With the RPA on the rivals' mixture (on r2SCAN's orbitals), we obtain for Mg2SeS (No. 115) a RPA energy relative to competing phases of 33 meV/atom.
Calculations on BeB2C2 (No. 59) with the RPA on the rivals' mixture (on r2SCAN's orbitals) yield a RPA energy relative to competing phases of -8 meV/atom.